{"formula": "titanium dioxide", "sg": "No. 180", "xc": "DFT-PBEsol", "formation energy [eV per atom]": -2.98, "observed": "TiO2 (phase not stated): formation enthalpy -944.7 kJ/mol (298 K)"}
{"formula": "TaMoSSe3", "sg": "P3m1", "xc": "DFT-PBE", "remark": "doubtful: it includes the strain energy of another functional's geometry", "formation energy [eV per atom]": -0.77}